SnPtY (space group P-62m)
functional: DFT (r2SCAN)
mean Bader charge on yttrium atoms: 1.75 e
mean Bader charge on platinum atoms: -1.79 e
mean Bader charge on tin atoms: 0.04 e